PBEsol run on Cl transport along the coincidence interface of Cu(111) with SiO2(0001) (α-quartz, O-terminated), lattices matched 4:1 by surface cells, in-plane rotation 0°, SiO2 lattice strained to fit by 2.8% and 2.8% (remark: the same calculation in r2SCAN missed its lab check; an idealized interface) finished: energy of the substitutional Cl above the most stable state of Cl there = 0.10 eV, energy of the pair of substitutional Cl and a vacancy on Cu sites above the most stable state of Cl there = 0.00 eV, energy of the Cl interstitial or interstitialcy above the most stable state of Cl there = 0.23 eV
PBEsol + non-self-consistent spin-orbit coupling on rescaled r²SCAN geometries run on trigonal Pd2Al3 [P-3m1, No. 164], freestanding 1.17-nm-thick (10-10)-oriented thin film, thickness 10 atomic layers, two Al-terminated surfaces, T = 300 K, I ∥ [1-210] (remark: not checked against measurements) finished: ballistic conductance per width (Fermi level shifted by -0.2 eV) = 7.04 G₀/nm, ballistic conductance per width (Fermi level shifted by -0.1 eV) = 7.15 G₀/nm, ballistic conductance per width (Fermi level shifted by +0.1 eV) = 6.90 G₀/nm, ballistic conductance per width (Fermi level shifted by +0.2 eV) = 8.08 G₀/nm
PBE0-D3(BJ)/SMD//B3LYP-D4 with no outer waters and a literature proton hydration energy run on half-reaction [GeF(OH)3(H2O)](aq) + 2 e⁻ ⇌ [GeOF(OH)]²⁻(aq) + 2 H2O (remark: the same calculation in ωB97M-V/SMD missed its lab check; the method's mean absolute error on like measurements is 0.38 V) finished: standard reduction potential vs SHE = -1.16 V
DD-r²SCAN run on alpha-aluminium oxide, substitutional Te on the O site (Te_O), overall spin moment 1 μB when the defect charge is +3, 0 μB when it is +2, metastable arrangement when it is +3 (remark: one charge is never the lowest (negative U); such barriers missed their lab check, and real ones can be far lower) finished: classical capture barrier from the configuration-coordinate curves (hole capture at charge +2) = 0.79 eV, Marcus capture barrier (hole capture at charge +2) = 0.48 eV
r²SCAN with semicore states run on non-crystalline In–Ga–Zn oxide with [In]:[Ga]:[Zn] = 5:1:3, O atom (bonded to 1 Ga and 2 Zn at 1.81 to 2.01 Å), undefected host, quenched structure no. 6 (remark: such values missed their lab check; a learned potential made the glass) finished: quadrupole coupling C_Q of ¹⁷O = 3.15 MHz
rev-vdW-DF2 run on surface reaction SiH2I2_ad → SiHI2_ad + H_ad on Si-terminated Mo3Si(110) in the presence of 17.0 coadsorbed O per nm², lateral cell area: 1.35 nm² (remark: this method missed its lab check on clean surfaces' barriers; the surface itself rearranges; the layer rearranges into a lower form than its reference; it may split as it lands; the layer has a lower arrangement that the search missed; the barrier may be too high, as the path starts above the reactants' lowest state; the saddle has no imaginary mode on a rigid slab; counts from the reactant's rearranged layer; the top may be too high, as its layer is in a higher form than the reactant's; the search may have missed a lower arrangement of the layer; may include a further rebuilding of the surface; the saddle is mainly another motion than the bond's breaking) finished: activation barrier from the adsorbed reactant = 1.36 eV
transition-state theory on HSE06-D3(BJ)//r²SCAN+rVV10 run on amorphous Si3N4 substrate covered with NH2 at 4.3 per nm² and NH at 4.3 per nm², etch step (*N)2(*NH)Si(NH2) + HF(g) + NH3(g) → (*N)2SiF(NH2)···*NH2 + NH3(g) (HF adding across the Si-N back bond (to *NH), with NH3 as the proton's relay), the Si initially bonded to N (1.71, 1.71, 1.81, 1.85 Å), simulation cell of 1.16 nm² (remark: r2SCAN+rVV10 missed its lab check on barriers; a higher saddle may lie on the way; a lower path may exist; its edge-sharing tetrahedra may be unusually reactive; one patch of a glass that a learned potential made; one site of one small amorphous model; other bonds change too; the saddle covers only a later part of the step; the surface is metastable, as it has a lower form) finished: log10 of the rate constant of crossing the barrier in s⁻¹ (from the adsorbed state, 25 °C) = -4.4, log10 of the rate constant of crossing the barrier in s⁻¹ (from the adsorbed state, 250 °C) = 2.8, log10 of the rate constant of crossing the barrier in s⁻¹ (from the adsorbed state, 600 °C) = 6.6
PBEsol ΔSCF on r²SCAN+rVV10 geometries run on amorphous SiO2 with 4.1 F atoms/nm², C atom (bonded to H and 2 N; C-N 1.32 to 1.33 Å) of intact adsorbed 1,2,4-triazole, adsorbed at an areal density of 0.69/nm² (remark: its lab check passed, but had no case like this; one small patch, and a learned potential made the glass; the surface is metastable, as it has a lower form) finished: core-level C 1s binding energy (from the vacuum level of the adsorbate-free surface, calibrated to one measured line) = 293.60 eV
optB86b-vdW on r²SCAN geometries run on orthorhombic titanium monosilicide [Pnma, No. 62], tin impurity atoms dissolved, rich limits from the elemental reference phases or the onset of spontaneous vacancy formation, neglecting secondary compound phases (remark: the same calculation in r2SCAN missed its lab check) finished: equilibrium activation energy of diffusion by Si vacancies, from its most stable site (Ti-rich) = 4.08 eV, equilibrium activation energy of diffusion by Si vacancies, from its most stable site (Si-rich) = 5.62 eV
ωB97M-V/SMD//B3LYP-D4 run on transition state 4 for HF2⁻-mediated Si-N bond scission in SiF3-N(CH3)SiH3, a cluster model of SiCN, in aqueous solution, 3 further explicit waters, etchant at 1 mol/L, associative path; at this point: Si-N breaks and H transfer finished: Si-N Wiberg bond order (bond to the leaving group) = 0.04, intrinsic atomic orbital charge on the central Si = 2.04 e, intrinsic atomic orbital charge on the leaving N = -0.85 e
r²SCAN+rVV10 run on short-circuited metal-insulator-metal stack (metal: W(111), insulator: wurtzite Al0.86B0.14N(0001)), 8 cation planes thick, ordered alloy with zigzag chains of the rarer cation, bcc W strained to fit the film, abrupt single-domain model, at the interface that the polarization points away from (remark: not checked against measurements) finished: areal density of contacts from the film's N to the electrode's W = 17.9 per nm², shortest length of contacts from the film's N to the electrode's W = 1.94 Å, mean length of contacts from the film's N to the electrode's W = 2.30 Å, areal density of contacts from the film's B to the electrode's W = 1.8 per nm², shortest length of contacts from the film's B to the electrode's W = 2.43 Å, mean length of contacts from the film's B to the electrode's W = 2.43 Å
ωB97X-D3(BJ) run on bimolecular gas-phase insertion step GeH2 + GeCl4 → GeH2ClGeCl3 finished: Ge-Cl distance (broken bond, in the product) = 3.60 Å, Ge-Cl Mayer bond order (broken bond, in the product) = 0.03, Ge-Ge distance (new bond in the product) = 2.40 Å, Ge-Ge Mayer bond order (new bond in the product) = 0.82, Ge-Cl distance (new bond in the product) = 2.14 Å, Ge-Cl Mayer bond order (new bond in the product) = 1.04
r2SCAN run on monoclinic zirconium oxide, O vacancy next to substitutional Si on the Zr site (V_O–Si_Zr), O site (3 × Zr, 2.05–2.16 Å), q = 0 finished: Bader charge of O (one atom 4.0 Å from the defect's centre) = -1.36 e, Bader charge of O (one atom 5.2 Å from the defect's centre) = -1.34 e
HSE06 run on ordered Hf0.5Zr0.5O2 [Pc, No. 7], H interstitial next to substitutional Al on the Zr site (H_i–Al_Zr), overall spin moment 1 μB when the defect charge is -1, 0 μB when it is -2, metastable arrangement when it is -1 (remark: one charge is never the lowest (negative U); the host also self-traps holes; such energies were too low in their lab check) finished: vertical emission energy if radiative (hole capture at charge -2) = 0.63 eV, vertical photoionization energy (hole release from charge -1) = 4.92 eV
r2SCAN run on amorphous GaZnO_x (Ga/Zn = 1/5), O atom (bonded to 4 Zn; 3.79 Å from the defect) at interstitial H (charge -1; as a hydroxyl; nearest metals Zn at 2.2 Å, Zn at 2.4 Å, Zn at 2.4 Å, Zn at 2.4 Å and Zn at 2.8 Å) (remark: not checked against measurements; a learned potential made the glass; it may ionize in a larger cell; metals trap two of the electrons, and in HSE06 such forms are almost never as stable as charge +1; includes a lasting rearrangement of the glass; without the cell's charged background, about 0.2 eV higher per unit of positive charge; with the core hole its sign may differ) finished: initial-state O 1s binding-energy shift (relative to its element's mean in the defect-free film) = 0.03 eV, initial-state O 1s binding-energy shift (relative to the same atom without the defect) = -0.02 eV
LAK on r²SCAN geometries run on non-crystalline In–Ga–Zn oxide with [In]:[Ga]:[Zn] = 3:1:1, O atom (bonded to 3 In and 1 Zn at 2.04 to 2.16 Å), undefected host, quenched structure no. 7 (remark: such values missed their lab check; a learned potential made the glass) finished: quadrupole coupling C_Q of ¹⁷O = 2.58 MHz